Simulation summary

MoWN2 (space group P3m1), 4 + 4 superlattice by PBE -> volume 10.2 Å³/atom
W3Re (space group P2/m, no. 10) by r2SCAN -> volume 15.6 Å³/atom
Hf2Zr2CN3 (space group C2/m, no. 12), SL with (m, n) = (2, 2) by vdW-DF-cx -> volume 12.0 Å³/atom
CoNiCu (space group P3m1, no. 156) by EAM (force field) -> volume 11.3 Å³/atom